{"formula": "amorphous SiOCN with 11% H (modelled as Si40O40N18C10H14)", "case": "reaction Si-C + H2S → Si-SH + H-C of one molecule with one Si-C bond, at one 1.88 Å bond picked as typical, with the attacked Si bonded to 2 O, 1 N and 1 C, and the leaving C to 4 Si at angles of 105°, 111° and 122° to the bond", "xc": "r2SCAN+rVV10", "remark": "this method missed its lab check on reaction energies; the glass is a bond-switching model", "E(product) − E(empty glass) − E(free molecule) [eV]": 0.80}
{"formula": "the reaction Si2H6* + I* → SiH3SiH2* + HI* on Si-terminated NbSi2(10-12) precovered with 5.2 I per nm²", "case": "1.53 nm² cell", "xc": "optB88-vdW//rev-vdW-DF2", "remark": "not checked against measurements; the surface itself rearranges; an adsorbed state may be short-lived; the layer rearranges into a higher form than its reference, and a lower one may exist", "energy change of the surface reaction, each species adsorbed on its own [eV]": 0.57}
{"formula": "α-cristobalite SiO2(101) with 4.9 single silanols per nm²", "case": "reaction O-GaEt(OH)* + H2O → O-Ga(OH)2* + C2H6 (co-reactant's ligand exchange; following O-H* + GaEt3 → O-GaEt2* + C2H6 and then O-GaEt2* + H2O → O-GaEt(OH)* + C2H6; the grafted Ga is bonded to one O and one OH of the surface), 1.63 nm² cell", "xc": "HSE06-D3(BJ)//r2SCAN+rVV10 with a ωB97M-V cluster correction", "remark": "not checked against measurements", "E(separated products) − E(separated reactants) [eV]": -0.01, "relative energy of the adsorbed product state before desorption (separated reactants = 0) [eV]": -0.32, "gaseous product desorption energy [eV]": 0.31}
{"formula": "GaN(0001) surface with 3/4 ML NH2 and 1/4 ML NH3 atop the surface Ga atoms", "case": "etch step *Ga + *NH2 + HCl(g) → *Ga-Cl + NH3(g) (HCl turning NH2 into NH3), 1.05 nm² supercell", "xc": "ωB97M-V//r2SCAN+rVV10", "remark": "not checked against measurements; the polar slab has an unscreened field", "most favorable ΔEr among the sites examined, with reactants and products both at infinite separation [eV]": -1.34, "reaction energy with products still adsorbed, relative to the separated reactants [eV]": -0.77}
{"formula": "the reaction HCl* → Cl* + H* on Si-terminated PtSi(011) (axes b < a < c) precovered with 6.3 Cl per nm²", "case": "1.58 nm² cell", "xc": "rev-vdW-DF2", "remark": "not checked against measurements; the layer rearranges into a higher form than its reference, and a lower one may exist; the surface itself rearranges", "energy change of the surface reaction, each species adsorbed on its own [eV]": -0.05}
{"formula": "decomposition of surface-bound CH3CH2I to surface-bound CH3CHI and H on Mo(110) with 5.3 coadsorbed Br atoms per nm²", "case": "supercell area of 1.12 nm²", "xc": "rev-vdW-DF2", "remark": "not checked against measurements; an adsorbed state may be short-lived", "energy change of the surface reaction, each species adsorbed on its own [eV]": 2.17}
{"formula": "amorphous ZrSiO4", "case": "reaction Si-O + NH3 → Si-NH2 + H-O of one molecule with one Si-O bond, at one 1.68 Å bond picked for a low product, with the attacked Si bonded to 4 O, and the leaving O to 1 Si and 2 Zr at angles of 101° and 129° to the bond", "xc": "PBE0-D3(BJ) on r2SCAN+rVV10 geometries", "remark": "the same calculation in r2SCAN+rVV10 missed its lab check on reaction energies; a learned potential made the glass; other bonds change too; the search is unsure in glasses with a metal", "E(product) − E(empty glass) − E(free molecule) [eV]": -0.97}
{"formula": "amorphous Al3O3N", "case": "reaction Al-O + NH3 → Al-NH2 + H-O of one molecule with one Al-O bond, at one 1.98 Å bond picked as typical, with the attacked Al bonded to 3 O and 2 N, and the leaving O to 3 Al at angles of 88° and 123° to the bond", "xc": "PBE0-D3(BJ) on r2SCAN+rVV10 geometries", "remark": "the same calculation in r2SCAN+rVV10 missed its lab check on reaction energies; a learned potential made the glass; other bonds change too; the search is unsure in glasses with a metal", "E(product) − E(empty glass) − E(free molecule) [eV]": 2.17}
{"formula": "Ir(cycloocta-1,5-diene)(C5H5)_ads → Ir(cyclo[CCHCHCHCH])(cycloocta-1,5-diene)_ads + H_ads on the (100) facet of iridium", "case": "cod: 1,5-cyclooctadiene", "xc": "r2SCAN+rVV10//rev-vdW-DF2", "remark": "this method puts whole depositions too far uphill; an adsorbate's ring lies on the surface, and has nearly left its metal", "energy change of the surface reaction, each species adsorbed on its own [eV]": -4.01}
{"formula": "reaction Hf(CH3)(Cp)* → Hf(CH3)* + (Cp)* on Hf/N-terminated HfN(100)", "xc": "RPBE//rev-vdW-DF2", "remark": "this method puts whole depositions too far uphill", "energy change of the surface reaction, each species adsorbed on its own [eV]": 1.43}
{"formula": "hydrogenated amorphous silicon carbonitride (SiCN:H) with 21% H (modelled as Si46N32C26H28)", "case": "reaction Si-N + HCl → Si-Cl + H-N of one molecule with one Si-N bond, at one 1.73 Å bond picked as typical, with the attacked Si bonded to 2 N and 2 C, and the leaving N to 3 Si at angles of 121° and 122° to the bond", "xc": "PBE0-D3(BJ) on r2SCAN+rVV10 geometries", "remark": "the same calculation in r2SCAN+rVV10 missed its lab check on reaction energies; the glass is a bond-switching model; this glass's gap and easiest reactions may be those of defects; the attacked bond doesn't fully break", "E(product) − E(empty glass) − E(free molecule) [eV]": 1.38}
{"formula": "clean amorphous Al2O3 surface", "case": "ligand transfer O* + COF2 → O-COF* + F*, which hands F to a top Al atom (originally bonded to 3 O), 1.11 nm² supercell", "xc": "r2SCAN+rVV10", "remark": "not checked against measurements; a halogen has also taken the site of a surface O; one patch of a glass that a learned potential made", "ΔE_rxn (separated reactants → product, most favourable site found) [eV]": -3.26}